Simulation summary

Mo(cyclo[CCHCHCHCHCH])(C6H6) adsorbed on Si-terminated Mo5Si3(110) by r2SCAN+rVV10//rev-vdW-DF2 (remark: the same calculation in rev-vdW-DF2 missed its lab check) -> formation energy (against Mo(s), CH4(g) and H2(g)) 13.32 eV
atomic F adsorbed on Ni/Si-terminated NiSi(010) (axes b < a < c) by detailed balance with unit sticking on rev-vdW-DF2 (remark: this method missed its lab check on binding energies) -> log10 of the desorption rate constant in s⁻¹ (200 °C) -43.1, log10 of the desorption rate constant in s⁻¹ (300 °C) -33.0, log10 of the desorption rate constant in s⁻¹ (400 °C) -26.0